First-principles data

When Ag0.5Au0.5 (alloy, Fm-3m) is measured, the formation enthalpy is -0.95 kcal/mol (solid solution). We ran hybrid DFT (HSE06) on Ag1 Au1 (space group Pmmn) and found that its energy of formation is -0.05 eV per atom.

In the lab, unstrained KF (rock-salt, Fm-3m) shows a band gap of 11.0 eV (approximate). When B1 potassium fluoride (under biaxial strain of +0.8% in the (111) plane) is calculated with hybrid DFT (HSE06), the computed band gap is 8.03 eV.

We ran HLE17 on In2Al2PAs3 (space group P-4m2) (+1% biaxial strain in the (110) plane) and found that its computed band gap is 1.05 eV.

When Mg1 O1 Sc3 (space group Pmmm) is calculated with hybrid DFT (HSE06), the volume is 18.6 Å³ per atom.

When Cu1 Fe3 Ge2 Ni2 (space group Fmmm) is calculated with hybrid DFT (HSE06), the computed band gap is 0.00 eV.

When In3 P2 Sb1 (space group Imm2) is calculated with TM (remark: doubtful: it includes the strain energy of another functional's geometry), the energy of formation is -0.09 eV per atom.

When In2 O8 P1 W1 (space group Cmmm) is calculated with hybrid DFT (HSE06), the energy of formation is -1.70 eV per atom.

When IrAuIn2 (space group Fm-3m) is calculated with TPSS, the computed band gap is 0.00 eV.

When Al5 As2 P2 Sb1 (space group C2) is calculated with PET-MAD-S 1.6 (machine-learned potential), the energy of formation is -0.56 eV per atom.

When Cl1 Ga1 S1 (space group P2$_{1}$/m) is calculated with r2SCAN+D3(BJ), the lattice constant b is 3.653 Å, the lattice constant c is 7.392 Å, the density is 3.151 g/cm³, the mean distance to the nearest neighbour is 2.185 Å and the β of the conventional cell is 91.05 °.

When PdAl2 (space group Fm-3m) is calculated with vdW-DF3-opt1, the volume is 17.3 Å³ per atom.

When IrZn2Ge (space group P63/mmc) is calculated with DFT (PBEsol), the elastic constant C33 is 261.7 GPa, the elastic constant C44 is 44.32 GPa, the Poisson's ratio (Hill average) is 0.337, the longitudinal speed of sound in a polycrystal is 4.613 km/s, the transverse speed of sound in a polycrystal is 2.286 km/s and the elastic Debye temperature is 308.1 K.

We ran hybrid DFT (HSE06) on Ge2 Si1 Sn1 (space group Pmm2) (under 3 GPa pressure) and found that its computed band gap is 0.27 eV.

When As1 O8 V1 Y2 (space group I$\bar{4}$m2) is calculated with mBEEF, the energy of formation is -3.02 eV per atom.

We ran PET-OMat-S (machine-learned potential) on Al4 Ga1 P4 Sb1 (space group R3m) (remark: without LO-TO splitting) and found that its top optical phonon is 444 cm⁻¹.

We ran vdW-DF2 on Cu1 Ni1 (space group P$\bar{6}$m2) (in the PdCu lattice) and found that its density of states within about 0.2 eV of the Fermi level is 1.459 states/eV per atom, its mean Fermi velocity is 2.181 10⁵ m/s, its spin polarisation near the Fermi level is -52.12 %, its largest spin moment on one atom is 0.297 μB, its Drude plasma energy (mean over directions) is 4.341 eV and its Drude plasma energy (in the basal plane) is 4.613 eV.